1. the reaction Ir(CH2CH)* → Ir* + CH2CH* on Ir(100): rev-vdW-DF2 TS Ir···C distance (bond cleavage) 2.46 angstrom, magnitude of the imaginary frequency at the transition state in the rigid-slab approximation 237 1/cm, net adsorbate charge at the transition state from Bader analysis -0.31 e, zero-point energy correction to the forward activation energy -0.09 eV